| compound | symmetry | case | functional | result |
|---|---|---|---|---|
| monoclinic Sr3Al2As3P | #5 | under uniaxial strain of +2.4% in the [100] direction, other dimensions fixed | HSE | calculated VBM–CBM gap 1.9 eV |
| KNaLi2Be4P4 | C2/m | - | vdW-DF2 | formation energy per atom -0.6 eV atom⁻¹ |